Computed values

Calculations on gaseous [V(SMe)4]2 with PBE0-D3(BJ) (remark: a ground state's spin is unsure) yield a shortest V-S bond in the coordination sphere of the central atom of 2.229 angstrom, a longest center-to-ligand V-S distance of 2.648 angstrom, an intrinsic atomic orbital charge on the central V of 0.87 e, a QTAIM charge on the central V of 1.60 e and an interatomic distance between the two central atoms of 3.099 angstrom.